Compound	Space group	Case	Method	Remark	Result
Al2C5SiTa3	P1, #1	-	RPBE	-	density of states within about 0.4 eV of the Fermi level 0.339 states/eV per atom
B1 CNb	-	silicon incorporated on the carbon sublattice (Si_C), x_Si = 25%	DFT (PBEsol)	-	density of states within about 0.4 eV of the Fermi level 0.440 states/eV per atom
KNb4O5F	P4/mmm	B substituting for O (4-fold site), 20% B	DFT (PBEsol)	-	density of states within about 0.4 eV of the Fermi level 0.436 states/eV per atom
δ-AuSn	P63/mmc	Cu substituting for Au, 25% Cu	PW91	-	density of states within about 0.4 eV of the Fermi level 0.366 states/eV per atom
Fe2W Laves phase	-	-	r2SCAN meta-GGA	-	density of states within about 0.4 eV of the Fermi level 0.920 states/eV per atom; spin polarisation near the Fermi level -5.78 %; largest spin moment on one atom 2.468 μB
LaIrIn5	P4/mmm	neutral Ir-on-In antisite (12-fold site), 28-atom cell	optB88-vdW	-	density of states within about 0.4 eV of the Fermi level 0.412 states/eV per atom
AlCu3	Pmmn, #59	zinc incorporated on the aluminum sublattice (Zn_Al), x_Zn = 25%	DFT (PBE)	-	density of states within about 0.4 eV of the Fermi level 0.316 states/eV per atom
Cu2IrO6Os	R-3, #148	-	WC	-	density of states within about 0.4 eV of the Fermi level 0.680 states/eV per atom
S2Se2TaW	P-6m2, #187	bismuth incorporated on the tantalum sublattice (Bi_Ta), x_Bi = 25%	PBE+D3(BJ)	doubtful: the average over energy may be far from the value at the Fermi level itself, and can even change the other way	density of states within about 0.4 eV of the Fermi level 0.311 states/eV per atom
rock-salt CZr	-	-	DFT-LDA	-	density of states within about 0.4 eV of the Fermi level 0.161 states/eV per atom
CoSnTh	P-62m, #189	indium incorporated on the tin sublattice (In_Sn), substituted fraction x = 1/9	DFT-LDA	-	density of states within about 0.4 eV of the Fermi level 0.548 states/eV per atom
ZrCuSiAs	P4/nmm	neutral As-on-Cu antisite, 32-atom cell	DFT (PBEsol)	-	density of states within about 0.4 eV of the Fermi level 0.287 states/eV per atom
HfN3Ti2	P-3m1, #164	neutral nitrogen vacancy (V_N) (next to 3 Hf and 3 Ti), supercell of 24 atoms	DFT (PBE)	-	density of states within about 0.4 eV of the Fermi level 0.403 states/eV per atom
ZrGa3	I4/mmm	Al substituting for Ga (site 2 of 2), 16.7% Al	PBEsol+SOC	-	density of states within about 0.4 eV of the Fermi level 0.311 states/eV per atom
A15 AuZr3	Pm-3n, #223	silver incorporated on the gold sublattice (Ag_Au), substituted fraction x = 1/8	DFT (PBEsol)	-	density of states within about 0.4 eV of the Fermi level 0.976 states/eV per atom
NiRuSi4	P4/mmm, #123	manganese incorporated on the ruthenium sublattice (Mn_Ru), substituted fraction x = 1/4	DFT (PBE)	-	density of states within about 0.4 eV of the Fermi level 0.416 states/eV per atom; spin polarisation near the Fermi level -11.25 %; net spin moment of the cell 1.239 μB; largest spin moment on one atom 1.167 μB
BaPPt	P213, #198	selenium incorporated on the phosphorus sublattice (Se_P), substituted fraction x = 1/16	r2SCAN meta-GGA	-	density of states within about 0.4 eV of the Fermi level 0.382 states/eV per atom
InN4Ti3	Pm-3m, #221	oxygen incorporated on the nitrogen sublattice (O_N) (next to 6 Ti), substituted fraction x = 1/16	DFT (PBEsol)	-	density of states within about 0.4 eV of the Fermi level 0.390 states/eV per atom
C40 Ge2Ta	-	-	PW91	-	density of states within about 0.4 eV of the Fermi level 0.327 states/eV per atom
CGeRe2Y	Cmcm, #63	-	r²SCAN+rVV10	-	density of states within about 0.4 eV of the Fermi level 0.516 states/eV per atom
HfN5Ti2Zr2	Cm, #8	neutral titanium vacancy (V_Ti) (site 1 of 2), supercell of 30 atoms	DFT (PBEsol)	-	density of states within about 0.4 eV of the Fermi level 0.276 states/eV per atom
Pt5S2Se8	P-3m1, #164	-	SCAN	-	density of states within about 0.4 eV of the Fermi level 0.170 states/eV per atom
Al4C5HfZr	R3m, #160	nitrogen incorporated on the carbon sublattice (N_C) (site 4 of 5), x_N = 6.67%	DFT (PBE)	-	density of states within about 0.4 eV of the Fermi level 0.095 states/eV per atom
C4HfTa3	Pm-3m, #221	phosphorus incorporated on the carbon sublattice (P_C) (next to 2 Hf and 4 Ta), substituted fraction x = 1/16	PW91	-	density of states within about 0.4 eV of the Fermi level 0.310 states/eV per atom